When Os on Al's site in α-Al2O3 in R-3c (charge +3, spin 1, about C1 symmetry, nucleus: Os with 6 O at 1.83 to 1.96 Å, part of the defect and with the most spin) is calculated with DD-PBE0 on HSE06 geometries (remark: transition-metal guests' couplings missed their lab check; the orbital term is left out, and may be large; the isotropic part lacks core polarization), the ¹⁸⁹Os anisotropic hyperfine parameter b (A$_∥$ = a + 2b) is 37.2 MHz.
When a substitutional Os impurity at the Si site in 4H-SiC (4H polytype, charge +2, spin 1, on the quasi-cubic site of Si, about C3v symmetry, nucleus: Os with 4 C at 1.94 Å, part of the defect and with the most spin) is calculated with r2SCAN on HSE06 geometries (remark: transition-metal guests' couplings missed their lab check; the orbital term is left out, and may be large; the isotropic part lacks core polarization; in a test radical the isotropic part was over 25% off the all-electron value), the ¹⁸⁹Os anisotropic hyperfine parameter b (A$_∥$ = a + 2b) is 3.97 MHz.
When a substitutional Os impurity at the Ga site in monoclinic Ga$_2$O$_3$ (charge +1, spin 1, on the Ga site with 6 O at a mean 2.00 Å, about Cs symmetry, nucleus: Os with 6 O at 1.96 to 2.06 Å, part of the defect and with the most spin) is calculated with DD-PBE0 on HSE06 geometries (remark: transition-metal guests' couplings missed their lab check; the orbital term is left out, and may be large; the isotropic part lacks core polarization), the ¹⁸⁹Os anisotropic hyperfine parameter b (A$_∥$ = a + 2b) is 44.9 MHz.